Computed values

According to Boltzmann equation in PET-MAD, on a structure that the potential relaxed and DFT didn't, KAlSn (P-6m2) (temperature: 300, grain: 50) has an average lattice thermal conductivity at 300 K from the Boltzmann transport equation with a machine-learned potential of 6.00 W/(m·K), a κ_L along the highest-κ_L direction (BTE, MLIP, 300 K) of 8.19 W/(m·K), a lattice thermal conductivity along the least conductive direction at 300 K (BTE, machine-learned potential) of 1.61 W/(m·K), a max-to-min anisotropy ratio of the phonon thermal conductivity at 300 K from BTE calculations with a machine-learned force field of 5.09, an average isotopically pure lattice thermal conductivity at 300 K (BTE, machine-learning potential) of 6.23 W/(m·K) and an average phonon linewidth as a percentage of frequency at 300 K from a BTE calculation with a machine learning potential (MLP) of 1.6 %.
At the HSE06 level, TlP₂ON₃ (Ima2) shows a computed smallest direct gap of 4.09 eV.